Simulation summary

| compound | case | method | orientationally averaged static dielectric constant, clamped cell | smallest principal component of the clamped static dielectric tensor | intermediate principal static κ at fixed strain | largest principal low-frequency dielectric constant, clamped (fixed strain) |
|---|---|---|---|---|---|---|
| monoclinic (P21/c) ZrO2 with La on 6.25% of the cation sites and Ta on 6.25% of the cation sites | stress-free, one quasi-random Zr28La2Ta2O64 cell | r2SCAN | 21.9 | 17.6 | 22.9 | 25.1 |
| monoclinic ZrO2 (P21/c) alloyed with Lu and Ta at 12.5% and 12.5% of the metal sites, respectively | unstressed, disorder represented by a single Zr24Lu4Ta4O64 quasirandom cell | r²SCAN+rVV10 | 20.1 | 16.1 | 21.2 | 23.0 |